formula, space group, case, functional, result
feldspar-type SrGa2Si2O8, -, Ga antisite on the Sr site, HSE06, transition level above valence band (+1/-1) 3.22 eV; transition level below conduction band (+1/-1) 2.64 eV
Al2 As3 Ga1, "Cc, No. 9", Mg substituting for Ga, HSE06, transition level above valence band (0/-1) 0.05 eV; transition level below conduction band (0/-1) 2.03 eV
Cu2 Se4 Si1 Zn1, "Pmn21, No. 31", "F substituting for Se, Wyckoff position 2a (0, 0.35, 0.87)", r²SCAN with HSE06 band edges, transition level above valence band (+1/-1) 1.17 eV; transition level below conduction band (+1/-1) 0.50 eV
In2 Mo1 O10 Te2, "P21/c, No. 14", "Sb substituting for Te, 4e (0.19, 0.19, 0.47)", HSE06, transition level above valence band (+1/-1) 2.03 eV; transition level below conduction band (+1/-1) 1.89 eV